Calculated properties

We ran HSE06@PBE on Al3InAsP3 [Cm] and found that its calculated smallest direct gap is 2.464 eV. Experimentally, unstrained AlAs (zincblende, F-43m) has a smallest direct gap of 3.02 eV (300 K). When wurtzite AlAs ((0001)-plane biaxial strain: +3%) is calculated with GLLB-SC, the calculated smallest direct gap is 2.266 eV. We ran optB88-vdW on WMoTe4 [P-6m2] and found that its calculated smallest direct gap is 0.820 eV. We ran GW (G₀W₀@PBE) on LiKS2 [P3m1] and found that its calculated smallest direct gap is 3.128 eV. When Li3Ag5O4 [C2/m] (on the lattice of In3Ag5O4) is calculated with HSE06, the calculated smallest direct gap is 1.670 eV. We ran PBEsol on hexagonal WSi2 [P6222] ((11-20)-plane biaxial strain: +2%) (remark: doubtful: the gap is so narrow that the bands may be crossed or inverted) and found that its calculated smallest direct gap is 0.605 eV. We ran SCAN on double perovskite NbScBa2O6 and found that its calculated smallest direct gap is 3.124 eV. When Li2SbNbO6 [R-3] is calculated with GW (G₀W₀@PBE), the calculated smallest direct gap is 4.986 eV. When K2PtC2 [P-3m1] is calculated with HSE06@PBE, the calculated smallest direct gap is 1.704 eV. When Ge5SeTe4 [I4/mmm] is calculated with PBEsol (remark: doubtful: the gap is so narrow that the bands may be crossed or inverted), the calculated smallest direct gap is 0.098 eV. When In2YN3 [C2/c] is calculated with PBE0@PBE, the calculated smallest direct gap is 2.582 eV. We ran PBEsol+D3(BJ) on AlBNP [P-6m2] (at 1 GPa) and found that its calculated smallest direct gap is 0.639 eV.